DFT results

[HSE06 hybrid DFT] Pb₄Zr₃TiO₁₂ (PZT 75/25) (I4mm, no. 107), neutral O monovacancy, under oxygen-rich conditions: formation energy = 4.65 eV
[HSE06 hybrid DFT] Sr5Nb4O15 (P-3c1), neutral O vacancy, O-rich: formation energy = 5.95 eV
[r2SCAN meta-GGA] Zn2GeS4 (I-4), neutral S vacancy, S-rich: formation energy = 2.38 eV
[r2SCAN meta-GGA] Cu3Ru4O12 (Im-3), neutral O vacancy, O-rich: formation energy = 3.44 eV
[r²SCAN+U] Ca10AlTi8TaSi10O50 (P-1), neutral O vacancy, O-rich: formation energy = 5.84 eV
[r2SCAN meta-GGA] Pr₇Pt₃ (P6₃mc, no. 186), neutral Pt monovacancy, under platinum-rich conditions: formation energy = 3.02 eV
[r²SCAN+rVV10] MgCd₂Te₃ (Cc, no. 9), neutral Cd monovacancy, under cadmium-rich conditions: formation energy = 3.17 eV
[r2SCAN meta-GGA] Th3B2N3 (Cmmm), neutral N vacancy, N-rich: formation energy = 4.09 eV
[r2SCAN meta-GGA] Lu₆Ge₄O₁₇ (P2/c, no. 13), neutral Lu monovacancy, under lutetium-rich conditions: formation energy = 13.87 eV
[r2SCAN meta-GGA] Ba3Sn2O7 (I4/mmm), neutral O vacancy, O-rich: formation energy = 4.49 eV
[r²SCAN+rVV10] Zn₂BeO₃ (Cmc2₁, no. 36), neutral Zn monovacancy, under zinc-rich conditions: formation energy = 6.25 eV
[r²SCAN+rVV10] orthorhombic ZnSiN2 (Pna21), neutral Zn vacancy, Zn-rich: formation energy = 5.36 eV